formula & symmetry & theory & calculated band gap [eV] & expt. \\
\hline
trigonal HgMo$_{3}$Se$_{6}$ & P$\bar{3}$m1 & r2SCAN+rVV10 & 0.62 & - \\
triclinic LuY(BO$_{3}$)$_{2}$ & P$\bar{1}$ & r2SCAN0 & 7.97 & - \\
Li2Ti3Pt2AuAl3 & Imm2 & B3LYP & 1.78 & - \\
GaN & Pm-3n & GW (G0W0@r2SCAN) & 3.09 & GaN (P63mc): band gap 3.39 eV (300 K) \\
tetragonal Mn$_{4}$FeAl$_{5}$Si$_{5}$ & I4mm & r2SCAN & 0.00 & - \\
monoclinic Rb$_{3}$Ca$_{2}$VMo$_{2}$O$_{12}$ & C2/c & DD-RSH-CAM with spin-orbit coupling & 7.30 & - \\
CsTa3O8 & R-3m & HSE06 & 4.54 & - \\
trigonal BaK$_{4}$Rb & P-3m1, #164 & revTPSS & 0.00 & - \\
PbIn2S4 & Pnma & r2SCAN+rVV10 & 1.74 & - \\
rhombohedral CdInTeI & R3m & HSE06 & 1.35 & - \\
trigonal Ge$_{2}$SbAsSe$_{2}$ & P3m1 & HSE06 with spin-orbit coupling & 0.00 & - \\
rhombohedral Cu$_{3}$VTeS$_{3}$ & R3m & HSE06 & 1.62 & - \\
rhombohedral Ca$_{7}$Ge$_{2}$Bi$_{2}$ & R$\bar{3}$m & HSE06 & 1.16 & - \\
orthorhombic CsGeCl$_{3}$ & Cmc2$_{1}$ & HSE06 & 2.36 & - \\
orthorhombic Ti$_{2}$Al$_{3}$Ge & Amm2 & r2SCAN & 0.00 & - \\
rhombohedral CdGe$_{2}$I$_{6}$ & R$\bar{3}$ & HSE06 & 2.83 & - \\